Computed values

- Ca₃AsP (space group Ibca): r²SCAN E_form -1.33 eV/atom
- barium tin oxide (BaSn₂O₅) (space group R3̄m): r²SCAN E_form -2.16 eV/atom
- cobalt palladium phosphide (CoPdP) (space group Pnma): r²SCAN E_form -0.50 eV/atom
- ScHfPt₆ intermetallic (space group P4/mmm): r²SCAN E_form -1.15 eV/atom
- LuWN3 (space group Pnma): r²SCAN E_form -1.13 eV/atom
- titanium iridium oxide (Ti₂IrO₆) (space group P2₁/c): SCAN E_form -2.54 eV/atom
- LiAlSe2 (space group I-42d): HSEsol E_form -1.23 eV/atom
- magnesium manganese vanadium oxide (Mg₆MnV₂O₉) (space group C2/m): r2SCAN+U E_form -2.72 eV/atom